Ca3Mg2As2S2 (R3m, no. 160) by r2SCAN → net magnetic moment 0.00 μB per atom
NaMnNbO3 (P3m1, no. 156) by r²SCAN+U, by a search for non-collinear orders → net moment with spins free to turn 0.00 μB per formula unit
Fe3TeI4 (P213, no. 198) by r²SCAN+U+rVV10 (remark: the magnetic order is undecided) → net magnetic moment 0.00 μB per atom
Ca4Ga5As (P3m1, no. 156) by r2SCAN → density 4.22 g/cm³, energy above competing phases 30 meV/atom, cohesive energy 3.31 eV/atom, states at Fermi level 0.11 per eV per atom
CuZrO3 (P21) by r2SCAN → formation energy -2.49 eV per atom
aluminium triazide (R-3, no. 148) by GW (G0W0@HSE06) → calculated band gap 7.37 eV
Ti2Nb7MoTe16(10-10) surface (P-6m2, no. 187) by r2SCAN → surface energy 0.62 J/m²
LuFe2CrO6 (R3, no. 146) by r²SCAN+U → density 6.65 g/cm³, energy above competing phases 57 meV/atom
MgGeO2(OH)2 (P21, no. 4) by HSE06+D3 → volume 7.7 Å³ per atom
Ca2PdAs (Cmcm, no. 63) by r2SCAN → net magnetic moment 0.00 μB per atom
Cu5InSe4 (P63/mmc) by r²SCAN+rVV10 → net magnetic moment 0.00 μB per atom
TiTaC (P21/m) by r2SCAN → volume 13.5 Å³ per atom
Cu15Fe3Sc16AlSnO38N (P3, no. 143) by r²SCAN+U (remark: the magnetic order is undecided) → largest atomic moment 3.76 μB, magnetisation 0.06 T, lead of parallel spins over the best other order -330.5 meV per magnetic atom
Lu3MgZrN5 (Cm), (201) surface by r2SCAN → surface energy 1.58 J/m²
Cd4AlPTe4 (I-4, no. 82) by r²SCAN+rVV10 → volume 31.6 Å³ per atom
MoAsO4 (Cc, no. 9) by r²SCAN+DMFT on the frontier bands at 600 K → instantaneous local moment along one axis by DMFT on the frontier bands 0.97 μB